Calculated properties

crystal  symmetry  case  functional  summed spin population Σρ(O) [electrons]  summed spin population Σρ(Tc) [electrons]  summed spin population Σρ(Zr) [electrons]
monoclinic zirconium(IV) oxide  #14  technetium on the zirconium site, charge state +1, total spin 1, approximate point group C1  HSE06  0.36  1.61  0.03